First-principles data

Task: estimate the r²SCAN result for Os substituting for Nb at the (112) coherent twin boundary in Nb (Im3̄m, no. 229) (after in-plane rigid-body translation from the ideal configuration) (remark: not checked against measurements).
Answer: segregation energy (on the site nearest the fault plane, negative if bound) 0.253 eV and segregation energy (on the lowest site near the fault, negative if bound) 0.093 eV